Task: estimate the r2SCAN+D4 result for ordered Zr0.5Ti0.5Se2 (P2/m).
Answer: shear modulus 23 GPa and E 55 GPa

Task: estimate the r2SCAN+rVV10 result for the (001) surface of Ba2GeSb2 (P21/c).
Answer: surface energy 0.57 J m-2

Q: What does hybrid DFT (HSE06) give for Ba2Sb2O7 (Imma)?
A: The volume per atom is 14.7 Å3/atom.

Task: estimate the r2SCAN, against HSE06's band edges result for Fe at an interstitial site (Fe_i) in AgCuCdGeSe4 (I-4).
Answer: distance of the deepest charge transition level from the closer band edge 0.36 eV

Q: What does DFT (r2SCAN) give for NbMn2 (P63/mmc)?
A: The volume per atom is 14.7 Å3/atom.

Q: What does DFT (r2SCAN) give for an isolated I solute atom in TiTaC2 (P4/mmm)?
A: The E_sol(I_C) is 6.56 eV, the ΔH_sol(I on C site) at saturation is 7.41 eV and the volume change per I atom substituting for C is 20.8 Å³.

Q: What does DFT (r2SCAN) give for Ca2LaGe4 (Immm)?
A: The bulk modulus K is 58 GPa.

Q: What does r2SCAN+rVV10 give for GaAl2Sb3 (Cc)?
A: The ΔHf is -0.22 eV atom⁻¹.

Q: What does DFT (r2SCAN) give for interstitial Se in CaCu4P2 (P42/mnm) (remark: with the framework broken)?
A: The binding energy of an extra selenium atom to the host lattice is -2.30 eV.

Q: What does the study of adsorption in HSE06 (starting from r2SCAN+rVV10's structures) give for the (0001) surface of ordered InTe0.5Se0.5 (P-6m2) (slab: large)?
A: The CO adsorption energy (HSE06) is 0.28 eV.

Q: What does DFT (r2SCAN) give for the (301) surface of FeCo8 (I4/mmm)?
A: The adsorption energy of intact H2 (r²SCAN) is -0.32 eV.

Q: What does DFT (r2SCAN) give for interstitial Mg in Sc2C (P-3m1)?
A: The binding energy of an extra magnesium atom to the host lattice is -1.78 eV, the insertion voltage V_ins (one Mg atom added) is -0.89 V, the lattice volume expansion due to a single magnesium interstitial is 20.3 Å³ and the change in total cell magnetisation on addition of one magnesium atom is 0.00 Bohr magnetons.

Task: estimate the r2SCAN+U result for TaWO5 (C2/c).
Answer: bulk modulus K 226 GPa

Q: What does DFT (r2SCAN) give for LaPt3Al2 (P6/mmm)?
A: The ΔHf is -1.19 eV atom⁻¹.

Task: estimate the RPBE result for the (101) surface of Sc3AsS (Pnma).
Answer: hydrogen adsorption energy calculated with the RPBE functional -1.03 eV, adsorption energy of OH calculated with the RPBE functional -2.52 eV and RPBE adsorption energy of H relative to that of OH 1.49 eV

Q: What does DFT (r2SCAN) give for Zr6ON5 (Cmc21)?
A: The crystallographic density Dx is 7.25 g cm⁻³, the E_coh per atom is 7.14 eV atom⁻¹ and the DOS(EF) is 0.334 per eV per atom.